Simulation summary

crystal & space group & case & theory & remark & result \\
\hline
HfZrCS & R3m & neutral S interstitial, 28-atom cell & MS1 & - & density of states within about 0.4 eV of the Fermi level 0.199 states/eV per atom \\
tetragonal Al3Co4Ti & I4/mmm, No. 139 & neutral Al-on-Ti antisite defect, periodic cell with 32 atoms & r²SCAN & - & density of states within about 0.4 eV of the Fermi level 0.412 states/eV per atom; spin polarisation near the Fermi level 54.25 %; net spin moment of the cell 4.704 μB; largest spin moment on one atom 0.525 μB \\
tetragonal Pt2Hf2Sc & P4/mbm, No. 127 & neutral Hf-on-Sc antisite defect, periodic cell with 30 atoms & vdW-DF2 & - & density of states within about 0.4 eV of the Fermi level 0.971 states/eV per atom \\
cubic Nb15Ti & Pm-3m, No. 221 & - & rMS-RPBEl & - & density of states within about 0.4 eV of the Fermi level 1.469 states/eV per atom \\
tetragonal AlLa2Mg & P4/mmm, No. 123 & - & rev-vdW-DF2 & - & density of states within about 0.4 eV of the Fermi level 0.885 states/eV per atom \\
Mg6CuGaO8 & P4/mmm & - & PBEsol & - & density of states within about 0.4 eV of the Fermi level 0.050 states/eV per atom \\
orthorhombic TaSc4P5 & Immm, No. 71 & - & r²SCAN & - & density of states within about 0.4 eV of the Fermi level 0.269 states/eV per atom \\
TaWO4 & Cm & - & HSE06+D3(BJ) & doubtful: the average over energy may be far from the value at the Fermi level itself, and can even change the other way & density of states within about 0.4 eV of the Fermi level 0.217 states/eV per atom \\
cubic Ni4IrW & F-43m, No. 216 & - & r²SCAN & - & density of states within about 0.4 eV of the Fermi level 1.002 states/eV per atom \\
A15-type V3Ge & - & Cr-on-Ge substitution, 12.5% Cr-doped & r2SCAN+SOC & - & density of states within about 0.4 eV of the Fermi level 1.098 states/eV per atom \\
monoclinic ZnPt4Ir2La2 & C2/m, No. 12 & - & vdW-DF-cx & - & density of states within about 0.4 eV of the Fermi level 0.792 states/eV per atom \\
hexagonal Ni3Pt3Mo & P63/m, No. 176 & Co-on-Ni substitution, substituted fraction x = 1/12 & r²SCAN & - & density of states within about 0.4 eV of the Fermi level 0.914 states/eV per atom; spin polarisation near the Fermi level -3.24 %; net spin moment of the cell 1.728 μB; largest spin moment on one atom 1.862 μB \\
triclinic ZrHf3O & P1, No. 1 & P-on-O substitution (next to 5 Hf and 1 Zr), substituted fraction x = 1/6 & r²SCAN & - & density of states within about 0.4 eV of the Fermi level 0.601 states/eV per atom \\
trigonal VMo3S6Se2 & P3m1, No. 156 & - & LDA & - & density of states within about 0.4 eV of the Fermi level 0.220 states/eV per atom; spin polarisation near the Fermi level -10.75 %; largest spin moment on one atom 0.549 μB \\
tetragonal Al6Ga4TiHf & I-42m, No. 121 & - & r²SCAN & - & density of states within about 0.4 eV of the Fermi level 0.382 states/eV per atom \\
Co5Ge & Cmmm & neutral O interstitial, 36-atom cell & r2SCAN+rVV10 & - & density of states within about 0.4 eV of the Fermi level 0.720 states/eV per atom; spin polarisation near the Fermi level -58.92 %; net spin moment of the cell 51.06 μB; largest spin moment on one atom 1.971 μB \\